1. monoclinic Ta<sub>2</sub>CeCs<sub>2</sub>O<sub>7</sub> (C2/m): r2SCAN+U μ<sub>0M</sub> 0.070 T, spin polarization ratio at the Fermi level 75 %
2. cubic HgNaFr<sub>2</sub>F<sub>6</sub> (Fm-3m): DFT (r2SCAN) μ<sub>0M</sub> 0.062 T, spin polarization ratio at the Fermi level -100 %
3. tetragonal AlZn<sub>2</sub>Ca<sub>5</sub> (I4/mcm): DFT (r2SCAN) μ<sub>0M</sub> 0.001 T, spin polarization ratio at the Fermi level -20 %
4. Sc6HfIn5 (Immm): DFT (r2SCAN) μ<sub>0M</sub> 0.12 T, spin polarization ratio at the Fermi level 30 %
5. V4MoIr5 (P4/mmm): DFT (r2SCAN) μ<sub>0M</sub> 0.25 T, spin polarization ratio at the Fermi level -7 %
6. triclinic NpRb<sub>2</sub>Cl<sub>8</sub> (P-1): r2SCAN+rVV10 μ<sub>0M</sub> 0.10 T
7. Sc5Ni2Sb (I4/mcm): DFT (r2SCAN) μ<sub>0M</sub> 0.027 T, spin polarization ratio at the Fermi level 19 %
8. MnNiPdPt (Pmmm): DFT (r2SCAN) μ<sub>0M</sub> 1.14 T, spin polarization ratio at the Fermi level -33 %
9. Sr3CoMn2O9 (C2/m): r2SCAN+U μ<sub>0M</sub> 0.75 T, spin polarization ratio at the Fermi level -100 %
10. cubic Mn<sub>4</sub>MgS<sub>8</sub> (F-43m): DFT (r2SCAN) μ<sub>0M</sub> 0.65 T, spin polarization ratio at the Fermi level 100 %
11. triclinic VCdF<sub>6</sub> (P-1): r2SCAN+U μ<sub>0M</sub> 0.11 T
12. Pd2Pt3Cu (P-3m1): DFT (r2SCAN) μ<sub>0M</sub> 0.14 T, spin polarization ratio at the Fermi level -25 %
13. tetragonal InCo<sub>4</sub>La<sub>2</sub>Ge<sub>3</sub> (P-4m2): DFT (r2SCAN) μ<sub>0M</sub> 0.001 T, spin polarization ratio at the Fermi level -5 %
14. triclinic PuCo<sub>2</sub>I<sub>8</sub> (P-1): r2SCAN+U+rVV10 μ<sub>0M</sub> 0.27 T, spin polarization ratio at the Fermi level 100 %
15. triclinic Pu<sub>3</sub>FeBa<sub>4</sub>O<sub>12</sub> (P-1): r2SCAN+U μ<sub>0M</sub> 0.51 T
16. cubic OsTh<sub>6</sub>Cl<sub>15</sub> (Im-3m): r2SCAN+rVV10 μ<sub>0M</sub> 0.017 T, spin polarization ratio at the Fermi level -99 %
17. tetragonal NiCoTiGe (I-4m2): DFT (r2SCAN) μ<sub>0M</sub> 0.29 T, spin polarization ratio at the Fermi level -35 %
18. tetragonal FeAcPH (P4/nmm): DFT (r2SCAN) μ<sub>0M</sub> 0.49 T, spin polarization ratio at the Fermi level -38 %
19. LiPuBr5 (C2/c): r2SCAN+rVV10 μ<sub>0M</sub> 0.20 T
20. cubic InNbRh<sub>2</sub> (Fm-3m): DFT (r2SCAN) μ<sub>0M</sub> 0.20 T, spin polarization ratio at the Fermi level 10 %
21. trigonal NpAcYO<sub>6</sub> (P-31c): DFT (r2SCAN) μ<sub>0M</sub> 0.078 T
22. triclinic Pt<sub>6</sub>Pd<sub>2</sub>Ni<sub>3</sub> (P-1): DFT (r2SCAN) μ<sub>0M</sub> 0.43 T, spin polarization ratio at the Fermi level -55 %
23. monoclinic SnNpK<sub>2</sub>Br<sub>8</sub> (P2/m): r2SCAN+U μ<sub>0M</sub> 0.075 T
24. Rb2MnFeBr6 (C2/m): r2SCAN+U+rVV10 μ<sub>0M</sub> 0.040 T
25. monoclinic EuRaBr<sub>4</sub> (C2/c): r2SCAN+rVV10 μ<sub>0M</sub> 0.38 T
26. tetragonal Ce<sub>4</sub>AsS<sub>3</sub> (I4/mmm): DFT (r2SCAN) μ<sub>0M</sub> 0.007 T, spin polarization ratio at the Fermi level 1 %
27. LaPtO3 (P21/m): DFT (r2SCAN) μ<sub>0M</sub> 0.16 T, spin polarization ratio at the Fermi level -85 %
28. monoclinic RbPuO<sub>5</sub>As (C2/c): r2SCAN+U μ<sub>0M</sub> 0.35 T
29. rhombohedral NbTi<sub>4</sub>N<sub>2</sub> (R-3m): DFT (r2SCAN) μ<sub>0M</sub> 0.12 T, spin polarization ratio at the Fermi level -9 %
30. cubic Pu<sub>3</sub>Br<sub>3</sub>Cl<sub>4</sub> (I-43d): r2SCAN+U μ<sub>0M</sub> 0.70 T, spin polarization ratio at the Fermi level 100 %
31. trigonal PuSrCsBr<sub>6</sub> (P-31c): r2SCAN+rVV10 μ<sub>0M</sub> 0.15 T
32. monoclinic VMnLa<sub>2</sub>S<sub>6</sub> (P2<sub>1</sub>/c): DFT (r2SCAN) μ<sub>0M</sub> 0.33 T, spin polarization ratio at the Fermi level 100 %